Relaxed structures from a DFT study of Mg on Si's site at the perfect screw dislocation in Si (Fd-3m)

They can include metastable forms and reference structures, such as a clean host or a free molecule. Learned potentials proposed many of the starting structures, and made any amorphous part.

The defect in the dipole's cell (MgSi575), relaxed in r2SCAN:
576
Lattice="20.3435 -18.8596 1.9249 19.8426 18.8596 -1.9245 0 0 15.3992" pbc="T T T"
Si 28.896 9.827 -0.949
Si 13.286 8.958 -0.686
Si 26.665 9.078 -0.716
Si 13.282 6.603 -0.62
Si 24.413 13.011 -0.57
Si 17.773 5.872 -0.451
Si 24.454 5.927 -0.505
Si 19.978 9.037 -0.485
Si 15.505 9.766 -0.548
Si 22.2 9.843 -0.524
Si 15.502 12.124 -0.524
Si 22.19 12.202 -0.481
Si 24.489 3.571 -0.358
Si 19.991 6.681 -0.435
Si 17.719 12.932 -0.447
Si 22.267 2.763 -0.275
Si 17.805 3.519 -0.307
Si 17.694 15.289 -0.328
Si 19.906 16.103 -0.301
Si 19.839 18.456 -0.065
Si 15.742 0.364 -0.021
Si 39.042 0.384 -0.008
Si 13.575 -0.451 0.052
Si 26.648 -0.415 0.055
Si 5.591 0.441 0.075
Si 34.268 3.479 0.276
Si 24.636 -3.527 0.409
Si 13.507 -2.808 0.36
Si 28.777 0.425 0.388
Si 5.481 2.784 0.351
Si 31.896 2.655 0.46
Si 11.32 -3.696 0.644
Si 26.856 -2.734 0.558
Si 7.716 3.505 0.606
Si 11.308 -6.014 0.718
Si 7.709 5.878 0.702
Si 29.139 -6.682 0.844
Si 30.005 6.731 0.882
Si 9.055 -6.676 1.046
Si 9.925 9.008 0.974
Si 30.011 9.073 0.951
Si 9.926 6.645 1.053
Si 31.355 -5.913 1.185
Si 27.77 6.012 1.209
Si 12.162 9.752 1.194
Si 31.339 -3.539 1.276
Si 25.55 9.853 1.254
Si 25.546 12.218 1.307
Si 6.762 -2.66 1.376
Si 12.212 2.677 1.353
Si 27.711 3.688 1.364
Si 14.416 5.84 1.352
Si 16.64 6.638 1.448
Si 23.333 6.706 1.428
Si 16.631 8.993 1.391
Si 23.323 9.065 1.386
Si 18.85 9.803 1.438
Si 14.374 12.916 1.38
Si 4.544 -3.486 1.497
Si 33.561 -2.787 1.498
Si 14.434 3.483 1.5
Si 21.114 5.902 1.499
Si 18.839 12.159 1.471
Si 21.057 12.966 1.465
Si 10.289 -0.547 1.603
Si 25.542 2.779 1.598
Si 21.146 3.546 1.637
Si 21.027 15.32 1.595
Si 18.932 2.734 1.652
Si 33.432 -0.428 1.759
Si 23.331 -0.394 1.944
Si 2.188 0.414 1.894
Si 12.409 0.354 1.887
Si 18.997 0.384 1.917
Si 25.496 0.416 1.885
Si 35.66 0.372 1.868
Si 16.789 -0.43 1.962
Si 6.675 -0.337 2.021
Si 19.13 -16.123 2.158
Si 21.348 -15.31 2.189
Si 21.276 -3.549 2.218
Si 16.837 -2.783 2.189
Si 35.516 2.72 2.155
Si 21.336 -12.956 2.322
Si 19.082 -6.708 2.338
Si 14.623 -3.584 2.291
Si 23.486 -2.738 2.269
Si 4.351 3.571 2.276
Si 14.614 -13.026 2.438
Si 16.852 -12.233 2.356
Si 23.556 -12.155 2.402
Si 16.859 -9.869 2.413
Si 23.558 -9.798 2.438
Si 19.084 -9.067 2.376
Si 14.634 -5.937 2.418
Si 21.301 -5.904 2.352
Si 25.785 -6.64 2.52
Si 10.155 -2.769 2.512
Si 12.414 -9.079 2.619
Si 25.78 -8.994 2.579
Si 12.418 -6.732 2.631
Si 28.034 -3.512 2.6
Si 31.064 3.502 2.596
Si 28.023 -5.879 2.71
Si 8.818 2.867 2.652
Si 31.123 5.87 2.721
Si 28.783 0.536 2.885
Si 8.71 0.562 2.928
Si 28.884 9.861 2.923
Si 7.934 -5.859 3.04
Si 11.063 5.844 3.046
Si 32.506 -6.757 3.107
Si 7.945 -3.491 3.153
Si 30.242 -2.784 3.229
Si 28.861 2.849 3.193
Si 11.068 3.479 3.185
Si 13.289 6.628 3.236
Si 26.661 6.724 3.188
Si 13.281 8.989 3.168
Si 26.661 9.084 3.165
Si 15.508 9.773 3.295
Si 22.196 9.837 3.325
Si 15.499 12.128 3.313
Si 24.408 13 3.27
Si 34.698 -3.581 3.418
Si 17.766 5.866 3.399
Si 24.442 5.933 3.357
Si 19.986 6.675 3.413
Si 19.975 9.032 3.363
Si 22.187 12.195 3.366
Si 17.715 12.94 3.399
Si 36.911 -2.777 3.528
Si 3.393 -2.719 3.477
Si 15.576 2.697 3.484
Si 17.795 3.51 3.541
Si 24.445 3.577 3.512
Si 17.689 15.299 3.517
Si 19.901 16.107 3.548
Si 22.242 2.762 3.596
Si 36.854 -0.419 3.744
Si 3.239 -0.379 3.807
Si 26.752 -0.364 3.762
Si 15.614 0.356 3.837
Si 32.482 0.355 3.831
Si 39.064 0.386 3.807
Si 19.827 18.459 3.802
Si 13.387 -0.457 3.934
Si 20.103 -0.408 3.874
Si 5.405 0.436 3.89
Si 22.292 0.411 3.857
Si 22.481 -16.096 4.084
Si 17.939 -15.345 4.078
Si 17.951 -3.573 4.13
Si 20.162 -2.76 4.113
Si 13.493 -2.8 4.21
Si 30.379 -0.57 4.167
Si 5.473 2.794 4.197
Si 34.492 3.489 4.205
Si 17.984 -12.992 4.256
Si 24.681 -12.936 4.329
Si 20.21 -12.189 4.254
Si 20.21 -9.831 4.302
Si 22.434 -9.028 4.348
Si 15.751 -6.728 4.33
Si 22.431 -6.669 4.302
Si 17.97 -5.928 4.257
Si 24.63 -3.504 4.256
Si 13.517 -12.242 4.425
Si 15.749 -9.086 4.358
Si 24.654 -5.865 4.401
Si 26.849 -2.69 4.382
Si 32.279 2.676 4.367
Si 26.906 -12.158 4.505
Si 13.528 -9.887 4.497
Si 26.908 -9.804 4.52
Si 11.26 -3.518 4.459
Si 7.659 3.682 4.489
Si 11.265 -5.892 4.557
Si 7.669 5.999 4.567
Si 29.146 -6.698 4.698
Si 30.01 6.668 4.717
Si 29.138 -9.055 4.769
Si 9.93 9.015 4.824
Si 30.013 9.031 4.778
Si 9.045 -6.643 4.917
Si 9.923 6.659 4.897
Si 31.399 -6.034 5.019
Si 31.41 -3.715 5.091
Si 27.8 5.892 5.069
Si 12.16 9.765 5.07
Si 25.531 9.877 5.108
Si 6.77 -2.694 5.198
Si 12.224 2.649 5.233
Si 27.788 3.517 5.214
Si 14.417 5.828 5.201
Si 16.63 8.997 5.24
Si 23.315 9.068 5.241
Si 25.529 12.232 5.164
Si 14.388 12.889 5.236
Si 4.548 -3.502 5.336
Si 16.641 6.638 5.3
Si 23.321 6.711 5.285
Si 18.852 9.804 5.287
Si 18.841 12.163 5.318
Si 21.061 12.971 5.313
Si 33.594 -2.819 5.358
Si 8.69 0.531 5.449
Si 25.569 2.78 5.438
Si 14.447 3.467 5.357
Si 21.105 5.905 5.352
Si 21.033 15.329 5.441
Si 18.917 2.734 5.506
Si 21.126 3.551 5.498
Si 33.662 -0.459 5.653
Si 6.568 -0.37 5.727
Si 18.974 0.382 5.747
Si 25.683 0.434 5.701
Si 35.825 0.359 5.738
Si 16.784 -0.435 5.768
Si 23.461 -0.383 5.786
Si 2.191 0.413 5.787
Si 12.307 0.325 5.881
Si 19.111 -16.122 5.969
Si 21.34 -15.318 6.015
Si 16.827 -2.786 6.031
Si 14.616 -3.593 6.136
Si 21.287 -3.537 6.072
Si 23.503 -2.726 6.128
Si 35.668 2.701 6.053
Si 4.35 3.571 6.12
Si 21.341 -12.963 6.166
Si 16.87 -12.215 6.211
Si 23.563 -12.162 6.249
Si 19.093 -9.055 6.228
Si 19.089 -6.699 6.191
Si 21.309 -5.893 6.204
Si 14.647 -13.014 6.308
Si 16.871 -9.857 6.268
Si 23.559 -9.806 6.286
Si 14.63 -5.947 6.259
Si 12.403 -9.084 6.444
Si 25.788 -9.026 6.422
Si 12.406 -6.727 6.432
Si 25.783 -6.664 6.362
Si 28.008 -3.517 6.418
Si 8.821 2.752 6.359
Si 31.119 3.482 6.402
Si 10.164 -2.877 6.506
Si 28.009 -5.882 6.551
Si 31.136 5.852 6.569
Si 30.367 -0.594 6.676
Si 10.269 -0.572 6.781
Si 28.892 9.821 6.76
Si 7.914 -5.848 6.906
Si 30.258 -2.902 6.936
Si 11.044 5.84 6.889
Si 32.504 -6.742 7.003
Si 7.913 -3.485 7.038
Si 11.032 3.474 7.007
Si 26.66 6.73 6.995
Si 13.287 8.957 7.013
Si 26.659 9.079 6.987
Si 28.932 2.762 7.13
Si 13.283 6.603 7.08
Si 24.409 13.011 7.134
Si 24.448 5.927 7.2
Si 19.977 9.038 7.218
Si 15.506 9.765 7.151
Si 22.198 9.844 7.182
Si 15.504 12.123 7.176
Si 22.187 12.204 7.221
Si 34.722 -3.625 7.264
Si 3.408 -2.72 7.32
Si 15.597 2.706 7.349
Si 17.774 5.874 7.254
Si 19.994 6.681 7.272
Si 17.72 12.93 7.253
Si 36.922 -2.792 7.391
Si 22.253 2.764 7.44
Si 17.811 3.521 7.405
Si 24.463 3.572 7.357
Si 17.696 15.285 7.375
Si 19.907 16.102 7.401
Si 32.411 0.31 7.532
Si 36.882 -0.441 7.646
Si 19.843 18.454 7.641
Si 3.363 -0.375 7.668
Si 20.088 -0.406 7.702
Si 26.675 -0.379 7.737
Si 15.742 0.364 7.682
Si 22.294 0.41 7.662
Si 39.069 0.381 7.682
Si 13.575 -0.451 7.754
Si 5.588 0.443 7.772
Si 22.479 -16.092 7.926
Si 18.034 -15.34 7.949
Si 17.944 -3.566 7.977
Si 20.156 -2.757 7.959
Si 28.795 0.531 8.009
Si 5.473 2.786 8.046
Si 34.537 3.471 8.04
Si 18.007 -12.986 8.105
Si 20.225 -12.182 8.1
Si 20.219 -9.827 8.15
Si 17.965 -5.922 8.106
Si 24.646 -3.513 8.106
Si 13.506 -2.809 8.061
Si 32.321 2.643 8.148
Si 24.684 -12.934 8.186
Si 15.749 -9.081 8.209
Si 22.44 -9.025 8.196
Si 15.745 -6.724 8.181
Si 22.436 -6.669 8.15
Si 24.659 -5.871 8.246
Si 13.523 -12.227 8.279
Si 13.521 -9.862 8.345
Si 11.319 -3.697 8.344
Si 26.868 -2.707 8.251
Si 7.71 3.504 8.303
Si 26.901 -12.137 8.402
Si 26.905 -9.788 8.396
Si 11.306 -6.015 8.419
Si 7.707 5.877 8.401
Si 29.143 -6.686 8.542
Si 29.142 -9.048 8.619
Si 30.032 6.666 8.577
Si 30.028 9.031 8.633
Si 9.924 9.006 8.673
Si 9.054 -6.678 8.752
Si 9.924 6.643 8.752
Si 31.359 -5.922 8.883
Si 27.781 6.01 8.905
Si 12.162 9.747 8.894
Si 31.357 -3.551 8.973
Si 27.789 3.693 9.012
Si 25.552 9.851 8.961
Si 25.546 12.217 9.009
Si 6.756 -2.654 9.077
Si 12.209 2.677 9.054
Si 14.415 5.841 9.054
Si 23.344 6.704 9.14
Si 16.629 8.997 9.095
Si 23.326 9.063 9.092
Si 18.849 9.804 9.141
Si 14.379 12.901 9.09
Si 4.539 -3.484 9.199
Si 33.602 -2.861 9.184
Si 14.432 3.484 9.202
Si 21.123 5.902 9.207
Si 16.638 6.642 9.15
Si 18.837 12.16 9.175
Si 21.054 12.967 9.168
Si 10.286 -0.544 9.302
Si 25.606 2.791 9.28
Si 21.023 15.321 9.3
Si 33.52 -0.538 9.427
Si 18.947 2.736 9.368
Si 21.168 3.546 9.363
Si 23.349 -0.385 9.64
Si 35.719 0.347 9.569
Si 2.19 0.414 9.597
Si 12.407 0.355 9.586
Si 19.001 0.385 9.622
Si 25.517 0.43 9.575
Si 16.792 -0.43 9.665
Si 6.669 -0.332 9.722
Si 19.183 -16.125 9.83
Si 21.383 -15.307 9.871
Si 21.283 -3.542 9.916
Si 16.837 -2.783 9.89
Si 35.732 2.701 9.874
Si 21.344 -12.953 10.019
Si 19.089 -6.701 10.037
Si 14.623 -3.585 9.991
Si 23.494 -2.729 9.966
Si 4.351 3.57 9.977
Si 14.662 -13.025 10.146
Si 16.883 -12.219 10.058
Si 23.562 -12.152 10.1
Si 16.875 -9.861 10.115
Si 23.563 -9.795 10.136
Si 19.096 -9.058 10.075
Si 14.634 -5.94 10.118
Si 21.308 -5.897 10.051
Si 25.789 -6.638 10.217
Si 10.153 -2.766 10.21
Si 31.238 3.453 10.205
Si 12.417 -9.084 10.32
Si 25.783 -8.992 10.277
Si 12.418 -6.735 10.329
Si 28.043 -3.512 10.288
Si 28.026 -5.879 10.405
Si 8.81 2.867 10.352
Si 31.179 5.833 10.423
Si 28.821 0.559 10.53
Si 8.707 0.562 10.628
Si 28.895 9.856 10.598
Si 7.931 -5.851 10.736
Si 11.059 5.844 10.746
Si 32.508 -6.764 10.807
Si 28.997 2.862 10.829
Si 7.942 -3.485 10.851
Si 30.251 -2.793 10.917
Si 11.061 3.479 10.884
Si 13.286 6.628 10.937
Si 26.697 6.715 10.9
Si 13.278 8.989 10.871
Si 26.677 9.077 10.865
Si 15.505 9.774 11.003
Si 22.196 9.837 11.027
Si 15.495 12.13 11.028
Si 24.408 13 10.971
Si 34.707 -3.603 11.135
Si 17.766 5.867 11.099
Si 24.474 5.93 11.065
Si 19.986 6.675 11.114
Si 19.975 9.032 11.064
Si 22.187 12.195 11.067
Si 17.713 12.937 11.106
Si 36.916 -2.79 11.239
Si 3.389 -2.718 11.181
Si 15.575 2.698 11.184
Si 17.794 3.511 11.243
Si 24.55 3.576 11.232
Si 17.686 15.294 11.23
Si 22.313 2.768 11.315
Si 19.897 16.106 11.257
Si 26.789 -0.348 11.44
Si 32.551 0.232 11.434
Si 3.235 -0.378 11.514
Si 36.863 -0.436 11.465
Si 15.614 0.357 11.537
Si 39.07 0.381 11.52
Si 19.82 18.457 11.517
Si 13.386 -0.455 11.633
Si 20.119 -0.4 11.575
Si 5.4 0.438 11.595
Si 22.314 0.415 11.558
Si 22.482 -16.097 11.788
Si 18.08 -15.344 11.781
Si 17.959 -3.566 11.83
Si 20.171 -2.753 11.812
Si 30.401 -0.572 11.817
Si 34.619 3.479 11.826
Si 13.494 -2.798 11.908
Si 32.524 2.501 11.866
Si 5.465 2.795 11.904
Si 18.008 -12.989 11.96
Si 24.68 -12.936 12.029
Si 20.226 -12.18 11.956
Si 20.221 -9.823 12.001
Si 22.443 -9.021 12.047
Si 15.759 -6.722 12.029
Si 22.439 -6.662 12
Si 17.977 -5.922 11.956
Si 24.643 -3.494 11.95
Si 13.55 -12.235 12.121
Si 15.76 -9.079 12.057
Si 24.662 -5.857 12.098
Si 26.864 -2.679 12.069
Si 26.905 -12.159 12.204
Si 13.543 -9.881 12.196
Si 26.907 -9.805 12.219
Si 11.26 -3.516 12.156
Si 7.653 3.682 12.192
Si 11.267 -5.888 12.251
Si 7.667 5.999 12.268
Si 29.143 -6.699 12.396
Si 30.07 6.701 12.431
Si 29.137 -9.056 12.468
Si 9.928 9.017 12.525
Si 30.025 9.054 12.454
Si 9.049 -6.646 12.599
Si 9.921 6.66 12.598
Si 31.397 -6.04 12.717
Si 31.408 -3.723 12.787
Si 27.867 5.905 12.784
Si 12.158 9.767 12.772
Si 25.538 9.874 12.804
Si 6.769 -2.692 12.897
Si 12.218 2.648 12.93
Si 14.414 5.828 12.9
Si 16.629 8.995 12.942
Si 23.321 9.066 12.938
Si 25.533 12.229 12.861
Si 14.378 12.904 12.95
Si 4.548 -3.502 13.036
Si 28.003 3.525 12.963
Si 21.111 5.905 13.049
Si 16.637 6.637 12.999
Si 23.329 6.708 12.98
Si 18.851 9.803 12.987
Si 18.842 12.161 13.02
Si 21.062 12.97 13.014
Si 33.589 -2.825 13.069
Si 8.69 0.531 13.149
Si 14.44 3.467 13.054
Si 21.035 15.328 13.143
Si 18.927 2.735 13.199
Si 25.713 2.775 13.177
Si 21.143 3.551 13.188
Si 33.636 -0.462 13.361
Si 6.568 -0.369 13.427
Si 18.98 0.385 13.443
Si 25.727 0.425 13.4
Si 35.798 0.363 13.441
Si 16.788 -0.432 13.465
Si 23.486 -0.371 13.485
Si 2.186 0.412 13.497
Mg 30.915 3.56 13.497
Si 12.305 0.324 13.58
Si 19.141 -16.129 13.708
Si 21.358 -15.321 13.738
Si 16.832 -2.781 13.729
Si 14.62 -3.586 13.834
Si 21.298 -3.53 13.77
Si 23.517 -2.719 13.824
Si 35.61 2.705 13.774
Si 4.347 3.57 13.834
Si 21.343 -12.965 13.872
Si 16.875 -12.213 13.912
Si 19.1 -9.051 13.927
Si 19.095 -6.693 13.89
Si 21.316 -5.888 13.902
Si 14.655 -13.022 14.008
Si 23.564 -12.163 13.952
Si 16.879 -9.853 13.967
Si 23.558 -9.808 13.987
Si 14.637 -5.937 13.957
Si 12.414 -9.066 14.136
Si 25.786 -9.029 14.122
Si 12.413 -6.714 14.127
Si 25.779 -6.669 14.061
Si 27.997 -3.525 14.114
Si 8.821 2.752 14.059
Si 28.003 -5.888 14.249
Si 10.165 -2.878 14.204
Si 30.328 -0.623 14.346
Si 31.155 5.956 14.34
Si 10.269 -0.574 14.481
Si 7.918 -5.854 14.596
Si 30.244 -2.921 14.626
Si 11.044 5.841 14.589
Si 32.5 -6.739 14.706
Si 7.916 -3.49 14.731
Si 11.032 3.474 14.707
Si 26.668 6.726 14.69
Si 34.701 -3.601 14.99
Si 3.41 -2.72 15.021
Si 15.592 2.705 15.041
Si 36.908 -2.784 15.098
Si 29.005 2.664 15.104
Si 32.316 0.349 15.204
Si 3.365 -0.377 15.37
Si 20.093 -0.402 15.398
Si 36.848 -0.431 15.353
Si 22.302 0.411 15.356
Si 22.476 -16.094 15.651
Si 17.996 -15.347 15.673
Si 17.951 -3.557 15.675
Si 20.163 -2.751 15.657
Si 17.995 -12.993 15.811
Si 20.216 -12.188 15.803
Si 17.974 -5.911 15.805
Si 24.683 -12.935 15.89
Si 20.213 -9.832 15.851
Si 15.765 -9.055 15.904
Si 22.435 -9.031 15.896
Si 15.757 -6.704 15.88
Si 22.43 -6.676 15.851
Si 24.652 -5.883 15.947
Si 13.521 -12.171 15.97
Si 13.544 -9.824 16.037
Si 26.9 -12.137 16.104
Si 26.904 -9.787 16.098
Si 29.141 -9.045 16.321
